First-principles data

crystal	case	theory	remark	E_B(Si 2p3/2) (adsorbate-free surface E_vac = 0, calibrated to one experimental line) [eV]	ΔBE(Si 2p3/2) vs. the substrate peak [eV]
bare (100)-oriented silicon surface with asymmetric dimers in a primitive (2×2) pattern	surface Si atom (bonded to 3 Si, and to Ta of the adsorbate; 0.4 Å below the adsorbate-free surface's top heavy atom) beside intact adsorbed TaCl5, at a coverage of 0.85/nm²	HSE06 ΔSCF on r2SCAN+rVV10 geometries	its lab check passed, but had no case like this; partly dissociated, with a bond stretched by over 18%; at best metastable, as a reacted form is lower	104.19	-0.10